Calculated properties

When a neutral Cr vacancy (V_Cr) in CrCaNaH6 (F-43m) (36 atoms per supercell) is calculated with vdW-DF, the net magnetic moment of the simulation cell (spin only) is 8 Bohr magnetons and the maximum spin magnetic moment on a single atom is 2.549 Bohr magnetons.
We ran r2SCAN+rVV10 on As substituting for Te (site 2 of 2) in WMo2Se2Te4 (P-6m2) (1 in 16) and found that its net magnetic moment of the simulation cell (spin only) is 1 Bohr magnetons and its maximum spin magnetic moment on a single atom is 0.171 Bohr magnetons.
We ran DFT-LDA on neutral Te on the I site (Te_I) in ScTeI (P3m1) (27 atoms per supercell) (remark: doubtful) and found that its net magnetic moment of the simulation cell (spin only) is 0.001 Bohr magnetons and its maximum spin magnetic moment on a single atom is 0.000 Bohr magnetons.
We ran SOGGA on Sn substituting for As in BaPtAs2O8 (C2/m) (1 in 6) and found that its net magnetic moment of the simulation cell (spin only) is 1 Bohr magnetons and its maximum spin magnetic moment on a single atom is 0.305 Bohr magnetons.
We ran r2SCAN meta-GGA on a vanadium substitutional on Nb in 1T-NbS2 (P-3m1) (1/9 substitution) (remark: doubtful) and found that its net magnetic moment of the simulation cell (spin only) is 2.256 Bohr magnetons.
We ran r2SCAN+D3(BJ) on neutral Bi on the Se site (Bi_Se) (next to 6 Ba) in Bi2Ba2Se5 (P-3m1) (36 atoms per supercell) and found that its net magnetic moment of the simulation cell (spin only) is 0.926 Bohr magnetons.
When a P substitutional on S (P_S) (5-fold site) in MnSbS2Cl (Pnma) (1/16 substitution) is calculated with r2SCAN meta-GGA (remark: not the ground state), the net magnetic moment of the simulation cell (spin only) is 39 Bohr magnetons and the maximum spin magnetic moment on a single atom is 4.480 Bohr magnetons.
We ran HSE06 hybrid DFT on an Y substitutional on vanadium (Y_V) (site 1 of 3) in V5Ba5O14 (P-3m1) (1/5 substitution) and found that its net magnetic moment of the simulation cell (spin only) is 5 Bohr magnetons and its maximum spin magnetic moment on a single atom is 1.924 Bohr magnetons.
When Hg substituting for Ga (site 1 of 3) in InGa3Te3Se (P3m1) (1 in 12) is calculated with HSE06+D3(BJ) (remark: doubtful), the net magnetic moment of the simulation cell (spin only) is 0.500 Bohr magnetons and the maximum spin magnetic moment on a single atom is 0.053 Bohr magnetons.
When a Ru substitutional on Nb (Ru_Nb) in NbLaNaKO5 (P4/nmm) (1/4 substitution) is calculated with DFT (PBEsol) (remark: doubtful: the cell isn't fully relaxed), the net magnetic moment of the simulation cell (spin only) is 3 Bohr magnetons and the maximum spin magnetic moment on a single atom is 1.477 Bohr magnetons.
When Br substituting for S (next to 2 Ba, 3 K and 1 Th) in K2BaThS4 (P2/m) (1 in 16) is calculated with DFT (PBEsol) (remark: doubtful: the moment doesn't fit the electron count, so bands are partly filled on this k-mesh), the net magnetic moment of the simulation cell (spin only) is 0.658 Bohr magnetons and the maximum spin magnetic moment on a single atom is 0.048 Bohr magnetons.
We ran EV93 on a Sb substitutional on Te (Sb_Te) in Zn4Se3Te (Pmm2) (1/4 substitution) (remark: doubtful: the moment doesn't fit the electron count, so bands are partly filled on this k-mesh) and found that its net magnetic moment of the simulation cell (spin only) is 0.771 Bohr magnetons and its maximum spin magnetic moment on a single atom is 0.147 Bohr magnetons.
When a neutral Te vacancy in Cs2TeI4 (I4/mmm) (28-atom cell) is calculated with DFT (PBEsol) (remark: doubtful: the moment doesn't fit the electron count, so bands are partly filled on this k-mesh), the net magnetic moment of the simulation cell (spin only) is 1.002 Bohr magnetons and the maximum spin magnetic moment on a single atom is 0.203 Bohr magnetons.
We ran r2SCAN+rVV10 on Pt substituting for Li in ferroelectric LiTaO3 (R3c) (1 in 8) and found that its net magnetic moment of the simulation cell (spin only) is 1 Bohr magnetons and its maximum spin magnetic moment on a single atom is 0.637 Bohr magnetons.
We ran DFT (PBEsol) on a neutral Al vacancy (V_Al) (site 5 of 8) in Al8PAs3Sb4 (Pm) (32 atoms per supercell) (remark: doubtful) and found that its net magnetic moment of the simulation cell (spin only) is 0.903 Bohr magnetons.
We ran r2SCAN meta-GGA on Ge substituting for As in K2NaInAs2 (C2/c) (1 in 8) and found that its net magnetic moment of the simulation cell (spin only) is 1 Bohr magnetons and its maximum spin magnetic moment on a single atom is 0.356 Bohr magnetons.
When a neutral C interstitial defect (C_i) in GaFe3Si2 (P6/mmm) (36 atoms per supercell) is calculated with DFT (PBEsol) (remark: doubtful), the net magnetic moment of the simulation cell (spin only) is 21.64 Bohr magnetons.
We ran r2SCAN meta-GGA on a neutral native K interstitial (K_i) in MnK2Se2 (Ibam) (30 atoms per supercell) (remark: not the ground state; doubtful: the moment doesn't fit the electron count, so bands are partly filled on this k-mesh) and found that its net magnetic moment of the simulation cell (spin only) is 29.11 Bohr magnetons and its maximum spin magnetic moment on a single atom is 4.395 Bohr magnetons.
We ran r2SCAN meta-GGA on Mn (I-43m) (remark: doubtful) and found that its net magnetic moment of the simulation cell (spin only) is 18.47 Bohr magnetons and its maximum spin magnetic moment on a single atom is 4.250 Bohr magnetons. Experimentally, it has an ordered moment of 0.5 μB (α (A12), for Mn, 24g1 site).
When a Sr substitutional on Ba (Sr_Ba) in cubic double perovskite ReZnBa2O6 (1/8 substitution) is calculated with r2SCAN meta-GGA, the net magnetic moment of the simulation cell (spin only) is 4 Bohr magnetons and the maximum spin magnetic moment on a single atom is 0.558 Bohr magnetons.
We ran BLYP on Pt substituting for Mg (site 2 of 2) in Mg2SiO4 (P-3m1) (25% Pt) and found that its net magnetic moment of the simulation cell (spin only) is 2 Bohr magnetons and its maximum spin magnetic moment on a single atom is 1.153 Bohr magnetons.
When a neutral native Ag interstitial (Ag_i) in AgLiCl2 (P-4m2) (32 atoms per supercell) is calculated with DFT (PBEsol), the net magnetic moment of the simulation cell (spin only) is 0.926 Bohr magnetons and the maximum spin magnetic moment on a single atom is 0.109 Bohr magnetons.
We ran r2SCAN+rVV10 on a neutral Br vacancy (V_Br) in NbOBrI2 (C2/m) (30 atoms per supercell) and found that its net magnetic moment of the simulation cell (spin only) is 1 Bohr magnetons.
We ran r2SCAN+rVV10 on a Pb substitutional on In (Pb_In) in MnIn2TeO8 (Cmmm) (1/4 substitution) and found that its net magnetic moment of the simulation cell (spin only) is 7 Bohr magnetons and its maximum spin magnetic moment on a single atom is 3.337 Bohr magnetons.
When a F substitutional on O (F_O) (site 5 of 6) in TiHf3Sr4O12 (P-1) (1/24 substitution) is calculated with DFT (PBEsol) (remark: doubtful: the moment doesn't fit the electron count, so bands are partly filled on this k-mesh), the net magnetic moment of the simulation cell (spin only) is 0.704 Bohr magnetons and the maximum spin magnetic moment on a single atom is 0.211 Bohr magnetons.
We ran DFT (PBEsol) on V substituting for Ge in Tl2GeSe3 (P-1) (1 in 6) and found that its net magnetic moment of the simulation cell (spin only) is 1 Bohr magnetons and its maximum spin magnetic moment on a single atom is 0.799 Bohr magnetons.
We ran PBEsol+SOC on Ti substituting for Ga (site 2 of 4) in CdGa4P4S (Cm) (1 in 12) and found that its net magnetic moment of the simulation cell (spin only) is 1 Bohr magnetons, its maximum spin magnetic moment on a single atom is 0.684 Bohr magnetons and its maximum magnitude of the site-projected orbital moment is 0.013 Bohr magnetons.
We ran HSE06 hybrid DFT on a neutral Al vacancy (V_Al) in Al2Au4Mn (I4/mmm) (28 atoms per supercell) (remark: doubtful) and found that its net magnetic moment of the simulation cell (spin only) is 0.137 Bohr magnetons.
We ran r2SCAN meta-GGA on a Cu substitutional on In (Cu_In) in corundum-type In2O3 (R-3c) (1/12 substitution) and found that its net magnetic moment of the simulation cell (spin only) is 2 Bohr magnetons and its maximum spin magnetic moment on a single atom is 0.998 Bohr magnetons.
We ran DFT (PBEsol) on a neutral Al vacancy (site 2 of 4) in Ga3Al5As8 (Cm) (32-atom cell) (remark: doubtful) and found that its net magnetic moment of the simulation cell (spin only) is 0.302 Bohr magnetons and its maximum spin magnetic moment on a single atom is 0.028 Bohr magnetons.
When a Nb substitutional on Ca (Nb_Ca) in fluorite CaF2 (5% Nb-doped) is calculated with r2SCAN meta-GGA (remark: doubtful: a missing or small moment may come from starting with too little spin, or none), the net magnetic moment of the simulation cell (spin only) is 1 Bohr magnetons and the maximum spin magnetic moment on a single atom is 0.662 Bohr magnetons.
When neutral Sc on the Fe site (Sc_Fe) in Fe2BiScO6 (Amm2) (30 atoms per supercell) is calculated with TASK (remark: not the ground state), the net magnetic moment of the simulation cell (spin only) is 25 Bohr magnetons and the maximum spin magnetic moment on a single atom is 4.146 Bohr magnetons.